Calculated properties

Ga3In3P5As in #156; PET-MAD-S 1.6 (machine-learned potential); mean atomic volume: 23.4 Å^3/atom
cupric oxide (CuO) in #131; DFT (r2SCAN); lattice parameter along the a axis: 2.899 Å; cell length c: 5.135 Å; crystal density: 6.123 g/cm³; mean nearest-neighbour distance: 1.936 Å; vs expt.: CuO (C2/c): density 6.5 g/cm³ (298 K)